First-principles data

1. Si-Si bond cleavage in SiHF2-SiH3 (a cluster model of silicon) by NH2O⁻ in aqueous solution, 3 further explicit waters, etchant at 1 mol/L, associative path: ωB97M-V/SMD//B3LYP-D4 (remark: this method missed its lab check) electronic energy ΔE of the first intermediate (an adduct) with the separated reactants as zero -125.5 kJ/mol, electronic energy change from the separated reactants to the second transition state, in which a new Si–O bond is formed -81.0 kJ/mol, relative electronic energy of the second intermediate (adduct, separated reactants set to zero) -85.7 kJ/mol, relative electronic energy of TS3 (H transfer, separated reactants set to zero) -79.2 kJ/mol, ΔE(IM3, adduct) relative to separated reactants -108.5 kJ/mol, electronic energy of the fourth transition state relative to the separated reactants (Si-Si breaks) -95.6 kJ/mol